First-principles data

| Crystal | Symmetry | Method | Energy of formation [eV/atom] |
|---|---|---|---|
| trigonal SrMg2H6 | P-31m, trigonal | PET-OMat-S+D3(BJ) (machine-learned potential) | -0.36 |